Simulation summary

orthorhombic AuOSY [Cmme, no. 67], biaxially strained by +2% in the (001) plane, cell otherwise fixed by OFR2 => hole effective mass (harmonic mean over directions) 0.361 m_0, strain energy per atom 9.204 meV atom⁻¹, mean in-plane stress σ∥ (positive = tensile) 4.284 GPa
tetragonal Cu₃Pd₄Sn [I4/mmm, no. 139] by r2SCAN => volume 14.3 Å³/atom
triclinic Al₂S₂SeTeZn [P1, no. 1] by HSE06 => crystallographic density Dx 3.826 g/cm³, nearest-neighbor distance averaged over all atoms 2.348 angstrom, unit-cell parameter a 5.564 angstrom, b-axis lattice constant 5.599 angstrom, c lattice constant 6.556 angstrom, Al-site bond length averaged over the 4 nearest neighbours 2.385 angstrom
monoclinic N₅RuZr₅ [C2/m, no. 12], under uniaxial strain of +3% in the [100] direction, other dimensions fixed by PBEsol => DOS near EF (about ±0.4 eV) 0.562 states/eV per atom, uniaxial stress (+ tensile, − compressive) 9.733 GPa